DFT results

With r²SCAN + T-matrix and Boltzmann transport, we obtain for I_C in 4H-SiC (4H polytype, C(h) site, q = +3, no phonon-carrier scattering, directionally averaged) (remark: this method missed its lab check on dopants that give free carriers; the defect's scattering is probably a little low) a lattice thermal conductivity at 300 K (1e17 defects/cm³) of 422 W/(m K), a lattice thermal conductivity at 300 K (1e18 defects/cm³) of 387 W/(m K), a lattice thermal conductivity at 300 K (1e19 defects/cm³) of 292 W/(m K) and a lattice thermal conductivity at 300 K (1e20 defects/cm³) of 138 W/(m K).